Simulation summary

Ni2CoS6 in C2/m was studied in r²SCAN+rVV10, where its DOS(EF) equals 0.27 per eV per atom.

NaTlF4 in P3121 was studied in r2SCAN, where its formation enthalpy equals -2.4 eV per atom.

Within r2SCAN, Y3Cu2Ga in P-3m1 is found to have an interband ε2 averaged over 800–2500 nm of 29.

Within r2SCAN, YZr2Fe9 in R-3m is found to have a V/N of 15 Å³/atom.

CsOH in Pnma was studied in r2SCAN, where its effective mass of electrons equals 0.64 m_0.

Within r2SCAN, CaGaIO6 in P-31c is found to have a 4s-projected electron count per Ga site in the occupied bands of 0.5, a normalized first moment of the occupied Ga 4s projected density of states about the VBM of -5.58 eV, a 4p-projected electron count per Ga site in the occupied bands of 0.7, a normalized first moment of the occupied Ga 4p projected density of states about the VBM of -3.61 eV, a 5p-projected electron count per I site in the occupied bands of 1.4 and a normalized first moment of the occupied I 5p projected density of states about the VBM of -5.70 eV.

HfHCl3 in Ima2 was studied in r²SCAN+rVV10, where its electron effective mass along c equals 1.0 m_0, its electron m* (∥ a) equals 3.2 m_0 and its electron effective mass me* along the b direction equals 3.9 m_0.

Within r²SCAN + spin-orbit coupling, CsSnSe3 in P-1 is found to have a spin-splitting energy ΔE (VB) of 0.00 meV, a VB spin-splitting coefficient α of 0.00 eV Å, a CB spin splitting of 0.00 meV and a SOC-induced spin-splitting parameter α (conduction band) of 0.00 eV Å.